Calculated properties

With r2SCAN, we obtain for a 2D sheet of ZrS2 (zirconium sulfide) an ionization potential (IP) of 6.80 eV.

Calculations on a 2D sheet of MoSe2 (molybdenum selenide) (in-plane strain: +2.25%, biaxial) with PBEsol yield an ionization potential (IP) of 5.47 eV.

With PBEsol, we obtain for a 2D sheet of GeSb2STe3 (uniaxial strain of +3% in the sheet plane, transverse to the shortest primitive vector) (remark: doubtful) an ionization potential (IP) of 5.01 eV.

With PBE+D3, we obtain for a 2D sheet of GeC (uniaxial ε = +1.6% along the shortest lattice translation) an ionization potential (IP) of 4.47 eV.

With PBE+rVV10L, we obtain for a 2D sheet of ordered Zr0.25Ti0.75S2 an ionization potential (IP) of 5.96 eV.

With r2SCAN, we obtain for a sheet of Hf2ZrS2Se4 (+2.25% uniaxial strain in its plane, at right angles to a shortest lattice vector, other dimensions held) (remark: doubtful) an ionization potential (IP) of 6.14 eV.

With PBEsol, we obtain for a 2D sheet of Sn3V2O8 (tin vanadium oxide) (in-plane strain: +2.4%, biaxial) an ionization potential (IP) of 5.70 eV.

Calculations on a 2D sheet of Y2Te3 (yttrium telluride) with HSE06@PBE yield an ionization potential (IP) of 6.20 eV.

Calculations on a 2D sheet of AgBr (silver bromide) (fixed AgI cell) with r2SCAN+D3(BJ) yield an ionization potential (IP) of 6.61 eV.

With PBE, we obtain for a sheet of In4AlGaTe6 (remark: doubtful) an ionization potential (IP) of 5.44 eV.

With PBEsol, we obtain for a 2D sheet of GeS (in-plane strain: +1.5%, biaxial) an ionization potential (IP) of 4.83 eV.

Calculations on a 2D sheet of GaTlSSe with PBE (remark: doubtful) yield an ionization potential (IP) of 5.71 eV.